transition state of the gas-phase reaction Hf(CH3)2Cp2 + Si(OH)2(OSiH3)2 → Hf(OSi(OH)(OSiH3)2)(CH3)Cp2 + CH4, singlet path; second reactant: a molecular model of a geminal silanol; surface modeled: silica by ωB97X-D3(BJ) -> imaginary-mode wavenumber (magnitude) 398 cm-1, bond length d_Hf–H of the additional bond between the two reacting species 2.21 Å, order of the additional hafnium-hydrogen bond between the two reacting species from Mayer analysis 0.13, overall charge on the first reactant's atoms by Hirshfeld (stockholder) partitioning 0.07 e
the transition state of the gas-phase ligand exchange TaF5 + SiH2Cl2 → TaClF4 + SiH2ClF, singlet path by ωB97X-D3(BJ) -> imaginary-mode wavenumber (magnitude) 175 cm-1, overall charge on the first reactant's atoms by Hirshfeld (stockholder) partitioning -0.05 e
transition state of the gas-phase ligand exchange Ru(EtCp)2 + AlH3 → RuH(EtCp) + AlH2(EtCp), singlet channel, step 1 out of 2 by ωB97X-D3(BJ) -> imaginary-mode wavenumber (magnitude) 400 cm-1, bond length d_Ru–Al of the additional bond between the two reacting species 2.90 Å, order of the additional ruthenium-aluminum bond between the two reacting species from Mayer analysis 0.24, overall charge on the first reactant's atoms by Hirshfeld (stockholder) partitioning 0.29 e
first-order saddle point along the gas-phase silylation pathway from Al(CH$_{3}$)$_{3}$ + Si$_{2}$H$_{6}$ to Al(SiH$_{3}$)(CH$_{3}$)$_{2}$ + SiH$_{3}$CH$_{3}$, on the singlet potential energy surface by ωB97X-D3(BJ) -> imaginary-mode wavenumber (magnitude) 333 cm-1, bond length d_Al–Si of the additional bond between the two reacting species 2.61 Å, order of the additional aluminum-silicon bond between the two reacting species from Mayer analysis 0.32, overall charge on the first reactant's atoms by Hirshfeld (stockholder) partitioning 0.01 e